First-principles data

FeNi2Ge (P4/mmm), -1% biaxial strain in the (001) plane / DFT (PBEsol) (remark: not the ground state) / D(E) averaged from about 0.2 eV below to about 0.2 eV above EF: 0.727 states/eV per atom / average electron speed at the Fermi level: 2.014 10⁵ m/s / spin polarization ratio near the Fermi energy: -65.67 % / max. atomic spin moment ms: 2.001 μ_B / strain energy: 2.182 meV/atom / half-trace of the in-plane stress tensor (compression negative): -3.264 GPa